Simulation summary

Formula, Symmetry, System, Theory, Remark, Result
ZnO, -, "vacancy–sodium defect pair (Vac_O–Na_Zn), M_tot = 0 μ_B at q = +1, M_tot = 1 μ_B at q = 0", HSE06, "one charge is never the lowest (negative U); such barriers missed their lab check, and real ones can be far lower", classical capture barrier from the configuration-coordinate curves (hole capture at charge 0) 0.29 eV
cubic In₂O₃, -, "cadmium dopant on an indium site, In site type: 6 × O at mean 2.19 Å, spin polarization 1 μB at q = 0 and 0 μB at q = -1", r²SCAN, "the host also self-traps holes; from an extrapolated curve; such barriers missed their lab check, and real ones can be far lower", classical capture barrier from the configuration-coordinate curves (hole capture at charge -1) 0.01 eV; Marcus capture barrier (hole capture at charge -1) 0.00 eV
rutile SnO2, P42/mnm, "Hg on Sn's site, net spin 1 μB at charge -1 and 0 μB at charge -2", HISS, "from an extrapolated curve; such barriers missed their lab check, and real ones can be far lower", classical capture barrier from the configuration-coordinate curves (hole capture at charge -2) 1.11 eV
cubic ZnS, -, "nickel dopant on a zinc site, M_tot = 2 μ_B at q = 0, M_tot = 1 μ_B at q = -1", r²SCAN, "such barriers missed their lab check, and real ones can be far lower", classical capture barrier from the configuration-coordinate curves (electron capture at charge 0) 0.43 eV; Marcus capture barrier (electron capture at charge 0) 0.39 eV